Simulation summary

(11-20)-oriented LiSnBr3 surface in R3c, #161, film thickness 3.6 Å / GW (G₀W₀@r2SCAN) / calculated energy gap: 6.71 eV